Computed values

rev-vdW-DF2 gives the reaction HiPr-amd* → iPr-amd* + H* on Al-terminated θ-CuAl2(001) (HiPr-amd: N,N'-diisopropylacetamidine, iPr-amd: N,N'-diisopropylacetamidinate) a N-H distance in the transition state (breaking bond) of 1.55 Å, a magnitude of the transition state's imaginary frequency (rigid slab) of 1086 cm-1, a net Bader charge on the adsorbate in the transition state of -2.36 e and a zero-point correction to the forward barrier of -0.25 eV.